Formula; System; Method; Remark; Result
fluorinated α-Al2O3 (0001) surface with an F coverage of 15.3 nm⁻²; "ligand transfer F* + AlCl(CH3)2 → CH3* + AlFCl(CH3), which hands CH3 to a top Al atom (originally bonded to 3 O and 3 F; already with 2 CH3 in place of as many F), 1.37 nm² supercell"; ωB97M-V//r2SCAN+rVV10; not checked against measurements; adsorption energy before reaction (negative if bound) -0.50 eV
β-Si3N4(0001) terminated with 6.0 NH2 and 6.0 NH groups per nm²; reaction N-H* + Mn(EtCp)2 → N-Mn(EtCp)* + EtCpH (first ligand exchange), 1.50 nm² supercell; HSE06-D3(BJ)//r2SCAN+rVV10; "not checked against measurements; the gas's spin state is unsure"; "adsorption energy before reaction (negative if bound) -0.66 eV; reaction energy (from the separated reactants to the separated products) 0.14 eV; reaction energy (from the separated reactants to the separated products, at the best site found) -0.64 eV; reaction energy (from the separated reactants to the adsorbed products, before desorption) -0.15 eV"
Si(100)-2×1 with the dangling bond of every dimer atom saturated by one Cl; "etch step Cl2(g) → Cl (held as an anion, near the surface but with no covalent bond to it) + Cl (on the site's own Si and its neighbour Ge), with the surface's Si-Ge parted (the first reaction of Cl2 near the Si-Ge back bond of (*Ge)2(*GeCl)SiCl; Ge in place of three of the site's Si neighbours), cell area 1.18 nm²"; r2SCAN+rVV10; not checked against measurements; "adsorption energy before reaction (negative if bound) -0.21 eV; reaction energy (from the separated reactants to the product) -0.17 eV"
amorphous SiO2 with 1.4 free OH per nm²; "etch step (*O)2Si(OH)2 + H2O(g) → (*O)Si(OH)3 + *OH (H2O breaking the Si-O back bond, with a neighbouring group of the surface as the proton's relay; once the site has reacted with 1 H2O), at the Si that starts bonded to O at 1.61, O at 1.63, O at 1.63 and O at 1.64 Å, whose 1.63 Å bond breaks, 1.45 nm² cell"; HSE06-D3(BJ)//r2SCAN+rVV10 with a ωB97M-V cluster correction; "not checked against measurements; one patch of a glass that a learned potential made; one site of one small amorphous model; the surface is metastable, as it has a lower form"; adsorption energy before reaction (negative if bound) -0.68 eV